DFT results

[RPBE//r2SCAN+rVV10] α-cristobalite SiO2(101) at a hydroxyl coverage of 4.9 nm⁻² (one OH per silanol Si), reaction O-WF5* + glycol → O-WF4(OCH2CH2OH)* + HF (co-reactant's ligand exchange; following O-H* + WF6 → O-WF5* + HF; the grafted W is bonded to one O of the surface), 1.63 nm² surface cell (remark: r2SCAN+rVV10 missed its lab check on barriers): ΔE‡ relative to the adsorbed reactants = 1.52 eV, relative energy of the TS (separated reactants = 0) = 1.09 eV, backward activation energy from the adsorbed product complex = 1.30 eV